First-principles data

## TiSi$_2$O$_6$ [P$\bar{1}$, triclinic]
DFT-HSE06 results
computed VBM–CBM gap: 5.1 eV

## UCr$_4$C$_4$ [I4/m, tetragonal]
DFT-PBEsol results
computed VBM–CBM gap: 0.0 eV

## Rb$_{15}$Ga(BF$_4$)Br$_{12}$Cl$_3$ [R3m, rhombohedral]
DFT-HSE06 results
computed VBM–CBM gap: 4.9 eV

## tetragonal ZrOS
DFT-HSE06 results
computed VBM–CBM gap: 1.6 eV

## Na$_3$SrTaO$_5$ [P$\bar{1}$, triclinic]
DD-RSH-CAM with spin-orbit coupling results
computed VBM–CBM gap: 7.5 eV

## Si$_4$ON$_4$H$_2$ [Cmc2$_1$, orthorhombic]
r2SCAN+D4 results
computed VBM–CBM gap: 5.5 eV

## RbBaCuSnSe4 [I-4]
DFT-HSE06 results
computed VBM–CBM gap: 1.6 eV

## GaVO$_3$ [P$\bar{1}$, triclinic]
r2SCAN+U results
computed VBM–CBM gap: 1.5 eV

## HfTiO$_4$ [I4$_1$/amd, tetragonal]
DD-r2SCANH with spin-orbit coupling results
computed VBM–CBM gap: 6.1 eV
lab value: HfTiO4 (orthorhombic, Pbcn): optical gap 3.42 eV (film, annealed, indirect allowed transition, XPS Hf:Ti 0.38:0.62, optical absorption)

## Co$_2$NiBeSi$_4$ [R$\bar{3}$m, rhombohedral]
DFT-r2SCAN results
computed VBM–CBM gap: 0.0 eV

## K2GeF6 [P-3m1]
evGW0 results
computed VBM–CBM gap: 12.2 eV

## BaSi(BO3)2 [R-3]
DFT-HSE06 results
computed VBM–CBM gap: 6.7 eV

## CsTlBaPt$_2$Ir$_4$B$_7$N$_7$Te$_{12}$ [P3, trigonal]
r2SCAN+rVV10 results
computed VBM–CBM gap: 0.2 eV

## MgB2C2 [Pbcn]
DFT-HSE06 results
computed VBM–CBM gap: 1.7 eV

## Al(PO3NH3)(SO4) [P3]
DFT-HSE06 results
computed VBM–CBM gap: 7.8 eV

## CdV$_2$O$_4$(OH)$_2$ [Pnma, orthorhombic]
r2SCAN+U results
computed VBM–CBM gap: 1.1 eV

## Be$_{15}$Se$_{17}$ [Cmm2, orthorhombic]
DFT-HSE06 results
computed VBM–CBM gap: 0.9 eV

## Zn$_3$Be$_8$GaTe$_{12}$ [P1, triclinic], spin-paired calculation
r2SCANh results
computed VBM–CBM gap: 1.1 eV

## NaY$_{14}$Ga$_3$S$_{12}$ [Cm, monoclinic]
DFT-r2SCAN results
computed VBM–CBM gap: 0.0 eV

## LuO(OH) [P2$_1$/m, monoclinic]
DFT-r2SCAN results
computed VBM–CBM gap: 4.4 eV

## LiCu2PS4 [Pmn21]
DD-r2SCANH with spin-orbit coupling results
computed VBM–CBM gap: 2.9 eV

## Ca$_2$(Se$_2$O$_5$)(SeO$_3$) [P$\bar{1}$, triclinic]
DFT-r2SCAN results
computed VBM–CBM gap: 3.9 eV

## LiScHf2S6 [P-31m]
DFT-r2SCAN results
computed VBM–CBM gap: 1.6 eV

## K$_2$Sc$_6$S$_9$ [P$\bar{3}$1m, trigonal]
DFT-r2SCAN results
computed VBM–CBM gap: 0.0 eV